- dissociation of adsorbed CHC(O)CHC(O)O into adsorbed CC(O)CHC(O)O and H on Rh(100): RPBE//rev-vdW-DF2 intrinsic activation energy of the surface step, from the adsorbed reactant 0.69 eV
- the reaction Ir(MeCp)(cod)* → Ir(MeCp)* + cod* on Ir(111) precovered with 7.4 O per nm², 1.61 nm² cell, cod: 1,5-cyclooctadiene: r²SCAN+rVV10//rev-vdW-DF2 (remark: the same calculation in rev-vdW-DF2 missed its lab check on clean surfaces' barriers; includes a transfer of charge that depends on the cell, and is probably overstated; DFT didn't follow the whole path) intrinsic activation energy of the surface step, from the adsorbed reactant 1.89 eV
- CH$_3$OH* decomposition to CH$_3$O* + H* over Ru(10$\bar{1}$5) in the presence of coadsorbed ethylcyclopentadienyl (EtCp) at 1.8 nm⁻², supercell area of 1.69 nm²: r²SCAN+rVV10//rev-vdW-DF2 (remark: the same calculation in rev-vdW-DF2 missed its lab check on clean surfaces' barriers) intrinsic activation energy of the surface step, from the adsorbed reactant 0.49 eV, E$_a$,rev (from separately adsorbed products) 1.66 eV
- N$_2$O* decomposition to NO* + N* over Mo(110) in the presence of coadsorbed ethylcyclopentadienyl (EtCp) at 2.3 nm⁻², supercell area of 1.75 nm²: optB88-vdW//rev-vdW-DF2 (remark: the same calculation in rev-vdW-DF2 missed its lab check on clean surfaces' barriers; an adsorbed state may be short-lived; it may split as it lands) intrinsic activation energy of the surface step, from the adsorbed reactant 0.53 eV